Simulation summary

r2SCAN+rVV10 predicts that the (110) surface of Ta2MnFe (Fm-3m) (6.4 Å film) has a net magnetic moment μ of 0.7 μB/atom.
DFT-LDA predicts that the (100) surface of Fe-Pt compound FePt4 (#87) (12.2 Å thick) has a net magnetic moment μ of 0.8 μB/atom.
r²SCAN gives the Fe-Co-Pd-Ni compound FeCoPd4Ni5 (#8) a net magnetic moment μ of 0.9 μB/atom.
r²SCAN predicts that the (110) surface of RhCo2Al3 (P4/mmm) (8.2 Å film) has a net magnetic moment μ of 0.2 μB/atom.